Simulation summary

Formula & System & Theory & Remark & Mean O-Cu ICOHP (added O bonded to 3 Cu, in an fcc hollow) [eV] & Mean O-Cu bond order ICOBI (added O bonded to 3 Cu, in an fcc hollow) \\
\hline
initially bare Cu(111), after adsorbing 4.6 O per nm² & 0.66 nm² cell & r2SCAN+rVV10 & from a provisional projection & -2.58 & 0.31 \\